bare TiN(100) surface, reaction Mo(MeCp)(CO)2(NO) → O* + C8H7MoNO2* (Mo(MeCp)(CO)2(NO) = dicarbonyl(methylcyclopentadienyl)(nitrosyl)molybdenum), lateral cell area: 1.16 nm² by r2SCAN+rVV10 → partial charge of the reacting Ti atom at the transition state from Bader analysis 2.00 e, partial charge of the reacting N atom at the transition state from Bader analysis -0.88 e, partial charge of the reacting O atom at the transition state from Bader analysis -0.86 e